Within mBEEF, BaAgAlGe2 (I-4m2) is found to have a DOS within ~0.4 eV of E_F of 0.322 states/eV per atom.

The neutral point defect Va(Ti) in VTiTaC3 (P3m1) (24 atoms per supercell) was studied in DFT-LDA, where its DOS within ~0.4 eV of E_F equals 0.352 states/eV per atom.

SnSi7 (P21/m) was studied in HISS, where its DOS within ~0.4 eV of E_F equals 0.091 states/eV per atom.

Within r2SCAN meta-GGA, the point defect Bi(Sn) (site 2 of 3) in La2Pt3AgSn4 (P-4m2) (1 of 16 replaced) is found to have a DOS within ~0.4 eV of E_F of 0.437 states/eV per atom.

A neutral Zr vacancy (12-fold site) in Zr8N2O (C2/m) (33-atom cell) was studied in r2SCAN meta-GGA, where its DOS within ~0.4 eV of E_F equals 0.616 states/eV per atom.

Cr3W (C2/m) was studied in DFT (PBEsol) (remark: doubtful: it relaxed to a cell whose proportions differ from the given one's by over 8%), where its DOS within ~0.4 eV of E_F equals 0.768 states/eV per atom.

CrRhNi2 (F222) was studied in r2SCAN+rVV10 (remark: doubtful), where its DOS within ~0.4 eV of E_F equals 1.113 states/eV per atom and its maximum spin magnetic moment on a single atom equals 2.512 μB.

Ga2Al3 (R-3m) was studied in HSEsol, where its DOS within ~0.4 eV of E_F equals 0.315 states/eV per atom.

Within rev-vdW-DF2, W3Mo3Al2 (Pmm2) is found to have a DOS within ~0.4 eV of E_F of 0.421 states/eV per atom.

A neutral O vacancy (site 1 of 3) in Sr2CaNbO6 (P21/c) (40-atom cell) was studied in HSE06 hybrid DFT, where its DOS within ~0.4 eV of E_F equals 0.563 states/eV per atom.

Within HSEsol, TiPtAl5 (P4/mmm) is found to have a DOS within ~0.4 eV of E_F of 0.364 states/eV per atom.

Within DFT (PBEsol), CuZr2Sb3 (P-4m2) is found to have a DOS within ~0.4 eV of E_F of 0.564 states/eV per atom.

In4N3P (P3m1) was studied in HSE06 hybrid DFT, where its DOS within ~0.4 eV of E_F equals 0.061 states/eV per atom.

NiCuAl3 (R3m) was studied in HISS, where its DOS within ~0.4 eV of E_F equals 0.262 states/eV per atom.

Within optB88-vdW, Sc2Pt2In (P4/mbm) is found to have a DOS within ~0.4 eV of E_F of 0.642 states/eV per atom.

Within AM05, W substituting for Mo in Zr2MoCu (Fm-3m) (1 in 8) is found to have a DOS within ~0.4 eV of E_F of 0.736 states/eV per atom.

Sn substituting for Si (3-fold site) in La2CuSi2 (C2/m) (1 in 12) was studied in HSE06 hybrid DFT, where its DOS within ~0.4 eV of E_F equals 0.480 states/eV per atom.

Within r2SCAN meta-GGA, Co4FePtNi12 (P-1) is found to have a DOS within ~0.4 eV of E_F of 0.933 states/eV per atom, a spin polarization near the Fermi level of -70.03 %, a maximum spin magnetic moment on a single atom of 3.092 μB and an excess enthalpy over a mechanical mixture of C2/m Co2FeNi6 and C2/m Co2PtNi6 of 2.715 meV per atom.

Within DFT-LDA, the point defect Ga(Pt) (site 2 of 2) in Fe6Pt2PdNi (P4mm) (x_Ga = 25%) is found to have a DOS within ~0.4 eV of E_F of 1.114 states/eV per atom, a spin polarization near the Fermi level of -43.80 %, a net spin magnetic moment per cell of 33.92 μB and a maximum spin magnetic moment on a single atom of 2.703 μB.

The point defect Pb(In) in TiAl3-type Pd3In (I4/mmm) (1 of 8 replaced) was studied in DFT (PBEsol), where its DOS within ~0.4 eV of E_F equals 0.544 states/eV per atom.

The neutral point defect Ge(Si) (site 2 of 2) in SnSi3C2Ge2 (Fmm2) (32 atoms per supercell) was studied in GFN1-xTB (tight binding) (remark: doubtful: it relaxed to a cell whose proportions differ from the given one's by over 8%), where its DOS within ~0.4 eV of E_F equals 0.161 states/eV per atom.

Within DFT (PBEsol), the neutral point defect B(i) in Z phase (NbCrN) (24 atoms per supercell) is found to have a DOS within ~0.4 eV of E_F of 0.406 states/eV per atom.

Within r2SCAN+D4, the neutral point defect Vac(Ga) (next to 3 Al and 9 Ga) in AgGa3Al (P63mc) (40 atoms per supercell) is found to have a DOS within ~0.4 eV of E_F of 0.325 states/eV per atom.

TaNb2Mo2Si10 (Fmmm) was studied in HSE06 hybrid DFT, where its DOS within ~0.4 eV of E_F equals 0.233 states/eV per atom.

Within HSE06 hybrid DFT, VIr6Rh (P4/mmm) is found to have a DOS within ~0.4 eV of E_F of 0.686 states/eV per atom.

The point defect Y(Nb) in A15 triniobium aluminide (1 of 24 replaced) was studied in r2SCAN meta-GGA, where its DOS within ~0.4 eV of E_F equals 1.104 states/eV per atom.

Within DFT (PBEsol), Al4Co4Ni4Cu3Ag (Immm) is found to have a DOS within ~0.4 eV of E_F of 0.854 states/eV per atom, a spin polarization near the Fermi level of -41.54 %, a maximum spin magnetic moment on a single atom of 0.785 μB and an excess enthalpy over a mechanical mixture of Pmmm AlCoNiCu and Pmmm AlCoNiAg of 5.916 meV per atom.

Within LAK, O substituting for C in HfZr2CN2 (I4/mmm) (1 in 5) is found to have a DOS within ~0.4 eV of E_F of 0.291 states/eV per atom.

Within WC, the point defect Zn(Fe) in δ-FeAl3Si2 (Pbcn) (x_Zn = 12.5%) is found to have a DOS within ~0.4 eV of E_F of 0.258 states/eV per atom.

Within DFT-LDA, Cu6InO8 (I4/mmm) is found to have a DOS within ~0.4 eV of E_F of 0.453 states/eV per atom.

Ru2CoNiAl4 (P4/mmm) was studied in r2SCAN meta-GGA, where its DOS within ~0.4 eV of E_F equals 0.255 states/eV per atom.

A neutral H interstitial in ZrSb (Cmcm) (36-atom cell) was studied in DFT (PBEsol), where its DOS within ~0.4 eV of E_F equals 0.568 states/eV per atom.